Simulation summary

[PBEsol] Cu_n cluster (n = 4) on a clean wurtzite ZnO(101̄0) slab, best structure from the search, no reaction with the substrate (remark: the same calculation in r2SCAN+rVV10 missed its lab check; the flat form isn't level): −E_form per atom of the adsorbed cluster, relative to isolated adatoms (positive = stable) = 0.91 eV, ΔE for detaching one adatom to infinite separation on the surface = 1.21 eV, formation energy per atom with respect to bulk metal = 1.24 eV, binding energy per atom relative to free atoms (positive = bound) = 2.83 eV, fragmentation energy into adsorbed clusters of 2 and 2 atoms = 0.99 eV
[r2SCAN] monoclinic hafnia [No. 14], Cd-for-Hf substitution (Cd_Hf), overall spin moment 0 μB when the defect charge is 0, 1 μB when it is -1 (remark: one charge is never the lowest (negative U)): ΔQ (0/-1) = 4.87 amu^½ Å, maximum atomic displacement between charge states 0 and -1 = 0.74 Å
[harmonic transition-state theory on r2SCAN+rVV10//rev-vdW-DF2] the reaction AlH3(N(CH3)3)* → AlH2(N(CH3)3)* + H* on Al/Sc-terminated Al3Sc(111) precovered with 16.4 Al per nm², 1.16 nm² cell (remark: the same calculation in rev-vdW-DF2 missed its lab check on clean surfaces' barriers; the barrier may be too high, as the path starts above the reactants' lowest state; the surface itself rearranges; may be too fast, as any rise to the separated fragments isn't counted): log10 of the reaction probability per gas-surface collision at 300 °C = 0.0
[rev-vdW-DF2] reaction Ru(CH2CHCHCH2)(PhEt)* + O* → Ru(cyclo[C(CH2CH2)CHCHCHCHCH])(CH2CHCHCH2)* + OH* on Ru(10-15), PhEt: ethylbenzene (remark: this method puts whole depositions too far uphill; a bond is so stretched that an adsorbate may be little more than its pieces): reaction energy for separately adsorbed reactants and products = -0.99 eV
[HSE06-D3(BJ)//r2SCAN+rVV10] Cu2O(100) with 5.6 bridging OH per nm² (a model of copper's native oxide), full inhibitor layer of (dimethylamino)trimethylsilane (bound by SiMe3(NMe2) + H* → SiC3H9* + C2H7N), 1.43 nm² cell, 2.8 molecules per nm² (remark: r2SCAN+rVV10 missed its lab check on layers' densities and losses): mean energy of reaction per molecule = -1.11 eV, ΔE_r of re-attaching the weakest-held molecule = -1.09 eV
[HISS] O vacancy with 2 neighboring O replaced by 2 N, near the a-Al₂O₃/a-InGaZnO₄ interface, z = 0.7 Å into amorphous InGaZnO₄, with z = 0 at interface 2 (remark: one site in one model; a metastable level in HSE06; the glass itself may hold the carrier; includes a wider rearrangement of the stack; an unsure charge correction; the same calculation in HSE06 missed its lab check): ε(+4/+3) − E_VBM, a-InGaZnO₄ = 2.77 eV, ε(+3/+2) − E_VBM, a-InGaZnO₄ = 3.39 eV
[DD-PBE0 on r2SCAN+rVV10 geometries] rs-MgO (16-f.u. supercell, 3 Mg replaced with Be), SG P1, 1 SQS cell, unstressed (remark: not checked against measurements): calculated E_gap = 7.64 eV
[r2SCAN ΔSCF on r2SCAN+rVV10 geometries] gaseous pentaethoxotantalum (Ta(OEt)5), Ta atom (bonded to 5 O), in the isolated-molecule limit (remark: its lab check passed, but lacked some of these elements; less sure for a transition metal in a compound): Ta 4f7/2 CLS relative to Ta coordinated to 5 Cl in an isolated TaCl₅ molecule = -2.68 eV, initial-state contribution to the Ta 4f7/2 core-level shift relative to Ta bonded to 5 Cl in gas-phase TaCl₅ = -2.81 eV, screening term in ΔE_B(Ta 4f7/2) relative to Ta bound to 5 Cl in TaCl₅(g) = 0.13 eV
[transition-state theory on rev-vdW-DF2//r2SCAN+rVV10] clean (110) facet of W, reaction [C2H5O]* + Mo(PhEt)2 → [C2H5O]Mo(PhEt)* + PhEt (Mo(PhEt)2 = bis(ethylbenzene)molybdenum) at a full inhibitor layer of ethanol (bound by EtOH → C2H5O* + ½ H2; 6.7 per nm²), less one molecule per cell,, 1.48 nm² slab cell, gas phase at 10 Pa (remark: not checked against measurements; from a constrained structure, not a true saddle; the reference layer relaxed to a lower form; with estimated vibrations): log10 of the net rate per site in s⁻¹ at 150 °C, ignoring competing reactions = -33.0, log10 of the net rate per site in s⁻¹ at 250 °C, ignoring competing reactions = -27.3, log10 of the net rate per site in s⁻¹ at 350 °C, ignoring competing reactions = -23.4
[r2SCAN-D4//PBE0-D3(BJ)] gas-phase reaction IrH(PF3)4 + NH3 → Ir(NH2)(PF3)4 + H2 (remark: not checked against measurements; a lower saddle may have been missed; the barrier from the reactants' complex may be much higher): one-step barrier height in enthalpy at 298 K with respect to the free reactants = 327.3 kJ mol⁻¹
[PBEsol] Li₇Pb₂ [No. 164], cell and coordinates from the r²SCAN meta-GGA: ballistic conductance per unit area across the (0001) plane = 0.226 ×10¹⁵ S/m², ballistic conductance per unit area across the (101̄0) plane = 0.348 ×10¹⁵ S/m², ballistic conductance per unit area across the (112̄0) plane = 0.343 ×10¹⁵ S/m², ballistic conductance per unit area across the (101̄1) plane = 0.329 ×10¹⁵ S/m²
[RPBE + transition-state theory with a kT/h prefactor] oxygen vacancy near the Si₄O₅N₂/Si(001) interface, 1.9 Å into the amorphous Si4O5N2 from interface 1, total charge 0, reaction: among the atoms of Si-Si + H2O, a step that breaks Si-Si and O-H and forms Si-H and Si-H (remark: one path at one site in one model; a more direct path may be much lower; not checked against measurements): common logarithm of the forward rate coefficient in s⁻¹, with zero-point correction, at 125 °C = 5.4, common logarithm of the forward rate coefficient in s⁻¹, with zero-point correction, at 400 °C = 8.7, zero-point-corrected log10 of the reverse reaction rate in s⁻¹ at 125 °C = 6.3, zero-point-corrected log10 of the reverse reaction rate in s⁻¹ at 400 °C = 9.3
[r2SCAN+rVV10//rev-vdW-DF2] reaction SiCl2I* → SiClI* + Cl* on Si-terminated ZrSi2(021) (axes c < a < b) (remark: the same calculation in rev-vdW-DF2 missed its lab check; the barrier may be too low, as DFT didn't follow the whole path): transition-state energy relative to the adsorbed reactant = 0.43 eV
[r2SCAN] amorphous In-Ga-O with In:Ga = 1:2, In atom (neighbours O at 2.04, 2.09, 2.17, 2.17 and 2.25 Å; nearest metal Ga at 3.14 Å; 4.07 Å from the defect) at interstitial H (charge 0; as H on metal; nearest metals Ga at 2.0 Å, Ga at 2.7 Å, Ga at 2.8 Å, Ga at 3.0 Å and Ga at 3.1 Å) (remark: a learned potential made the glass; this method's Ga and In couplings were 30 to 70% too small in two measured radicals; the isotropic part lacks core polarization; this form is never the stable one in HSE06): isotropic hyperfine parameter a for In-115 = 50.7 MHz, principal value of A(¹¹⁵In) with the smallest magnitude = 48.6 MHz, middle eigenvalue of the In-115 hyperfine matrix (ordered by magnitude) = 49.0 MHz, principal hyperfine parameter A_ii of ¹¹⁵In (largest in magnitude) = 54.5 MHz
[r2SCAN+rVV10] sulfur adatom defect on an unsupported 2H-MoS₂ monolayer with 2% in-plane biaxial tensile strain (remark: not checked against measurements): binding energy of the free neutral atom to the sheet (positive if bound) = 2.06 eV
[LDA] monoclinic P21/c ZrO₂ with 6.25% cation-site Ag doping and 4.69% of O sites vacant for charge compensation, fully relaxed, single Zr₃₀Ag₂O₆₁ SQS (remark: not checked against measurements): smallest pseudocubic lattice constant = 5.096 Å, second-longest pseudocubic lattice parameter = 5.167 Å, largest of the three pseudocubic cell lengths = 5.265 Å